Computed values

We ran r2SCAN on FrInO$_{2}$ (I$\bar{4}$2d, no. 122) and found that its valence-band hole effective mass within the ab plane is 5.8 mₑ and its m$_{h}$* along c is 2.8 mₑ.
When C$_{12}$H$_{11}$ClN$_{4}$O (P$\bar{1}$, no. 2) is calculated with r²SCAN+rVV10, the hole effective mass m$_{h}$* at 2° to the [110] axis is 4.8 mₑ and the hole effective mass m$_{h}$* at 9° to the [1$\bar{1}$0] axis is 10 mₑ.
When Tl$_{2}$CdF$_{4}$ (I4/mmm, no. 139) is calculated with r2SCAN, the valence-band hole effective mass within the ab plane is 2.1 mₑ and the m$_{h}$* along c is 1.8 mₑ.
When Ba$_{2}$TcO$_{4}$ (I4/mmm, no. 139) is calculated with r2SCAN, the valence-band hole effective mass within the ab plane is 1.3 mₑ.